Simulation summary

HSE06@PBE run on Li2TaNbO6 (space group #146) finished: theoretical E_gap = 5.47 eV